Calculated properties

SevenNet-l3i5 (machine-learned potential) run on CsY2TlSe4 [P-6m2] finished: V/N = 31 Å³ per atom
r2SCAN+D3(BJ) run on TaPt3S4Se4 [P3m1], Te substituting for S (site 4 of 4), 1 in 12 finished: energy of substitution = 1.2 eV